With PBEsol, we obtain for Ga2Al2SbP3 in Pm a mean Sb–neighbor distance (4 nearest neighbors) of 2.586 angstrom and a mean P–neighbor distance (4 nearest neighbors) of 2.388 angstrom.